Computed values

fluorinated α-Al2O3(1-102), with 8.2 terminal F and 8.2 bridging F per nm², etch step *AlF3 + HCl(g) → *AlF3-Cl + H (on 1 O) (HCl splitting its H-Cl bond), 1.22 nm² cell; r2SCAN+rVV10 (remark: not checked against measurements; a surface atom is also pulled from its site; other bonds change too; the product isn't quite the equation's; the surface is metastable, as it has a lower form); energy change on forming the product from the separated reactants: -1.30 eV
surface reaction SiHF2_ads → SiHF_ads + F_ads on single-crystal Rh(111); optB88-vdW//rev-vdW-DF2 (remark: not checked against measurements); energy of reaction with all species adsorbed separately: 1.02 eV
amorphous HfO2 with 6.7×10¹⁴ OH/cm², reaction O-H* + Hf(MeCp)2Me(OMe) → O-Hf(MeCp)2Me* + MeOH (Hf(MeCp)2Me(OMe) = methoxo(methyl)bis(methylcyclopentadienyl)hafnium) at a full inhibitor layer of (dimethylamino)trimethylsilane (bound by SiMe3(NMe2) + H* → SiC3H9* + C2H7N; 2.5 per nm²), simulation cell cross-section 1.19 nm²; optB88-vdW//r2SCAN+rVV10 (remark: not checked against measurements; a surface atom is drawn up, over an unknown barrier; one patch of a glass that a learned potential made); E(adsorbed products) − E(separated reactants): 0.97 eV; reaction energy to the fully separated products, referenced to the separated reactants: 0.92 eV
amorphous TiO2 with 4.1×10¹⁴ OH/cm², reaction MoCp2H2 → MoH(C5H5)2* + H* (MoCp2H2 = bis(cyclopentadienyl)dihydridomolybdenum), simulation cell cross-section 1.46 nm²; rev-vdW-DF2//r2SCAN+rVV10 (remark: not checked against measurements; one patch of a glass that a learned potential made); E(adsorbed products) − E(separated reactants): 0.33 eV
Ru(0001) with 4.0 Cl/nm² on the terrace, etch step *RuOCl2 + *Cl → RuOCl3(g) (the Ru is an adatom, and takes Cl from the terrace), 1.01 nm^2 surface supercell; RPBE//r2SCAN+rVV10 (remark: not checked against measurements); energy of reaction to the adsorbed products, desorption energy not included: 0.66 eV; ΔE_rxn with the product adsorbed in its lowest-energy form found: 0.09 eV
reaction Cu(P(CH3)3)(Cp)* + O* → Cu(cyclo[CCHCHCHCH])(P(CH3)3)* + OH* on Cu(111); rev-vdW-DF2 (remark: this method puts whole depositions too far uphill); energy of reaction with all species adsorbed separately: -1.01 eV
splitting of chemisorbed CH4 into adsorbed CH3 and a hydrogen adatom on Si-terminated Mo5Si3(110); RPBE//rev-vdW-DF2 (remark: not checked against measurements); energy of reaction with all species adsorbed separately: 0.10 eV
NH3(a) → NH2(a) + H(a) on the Mo(110) surface with a preadsorbed oxygen density of 10.7 atoms/nm², cell cross-section 1.12 nm^2; optB88-vdW//rev-vdW-DF2 (remark: not checked against measurements; the layer rearranges into a lower form than its reference; the layer has a lower arrangement that the search missed); energy of reaction with all species adsorbed separately: -0.22 eV
reaction Al(Me-amd)Cl2* → AlCl2* + Me-amd* on Al-terminated θ-CuAl2(001), Me-amd: N,N'-dimethylacetamidinate; rev-vdW-DF2 (remark: this method puts whole depositions too far uphill); energy of reaction with all species adsorbed separately: 0.20 eV
native copper oxide modeled as Cu2O(100) with 5.6 bridging OH nm⁻², reaction Hf(NMe2)4 → Hf(NMe2)3* + NMe2* (Hf(NMe2)4 = tetrakis(dimethylamido)hafnium) at a full inhibitor layer of ethanol (bound by EtOH + OH* → C2H5O* + H2O; 5.6 per nm²), less one molecule per cell,, simulation cell cross-section 1.43 nm²; rev-vdW-DF2//r2SCAN+rVV10 (remark: not checked against measurements; other bonds change too); E(adsorbed products) − E(separated reactants): 0.82 eV
surface reaction SiH2Cl2_ads → SiH2Cl_ads + Cl_ads on CoSi(100), Co/Si termination; r2SCAN+rVV10//rev-vdW-DF2 (remark: not checked against measurements; the slab's lower magnetic state isn't used); energy of reaction with all species adsorbed separately: -0.28 eV
dissociation of SiH2* into SiH* and H* on Si-terminated hexagonal MoSi2(10-11); RPBE//rev-vdW-DF2 (remark: not checked against measurements); energy of reaction with all species adsorbed separately: -0.53 eV